- α-cristobalite SiO2(101) with 4.9 single silanols per nm², Cl atom (in Cl3HfMgO; bonded to Hf; accepting an H bond from O; one of 2 alike) of the adsorbed product of the step Mg-O-H* + HfCl4 → Mg-O-HfCl3* + HCl (earlier: MgCp2 binds at O-H and loses Cp as CpH, then H2O replaces the grafted group's Cp with OH, releasing CpH), coverage 0.61 per nm²: r2SCAN+rVV10 (remark: the product may have lower forms) length of the Cl–Hf bond 2.36 Å, accepted H-bond length (H···acceptor, O donor) 2.45 Å, height relative to the topmost heavy atom of the surface before adsorption 2.1 Å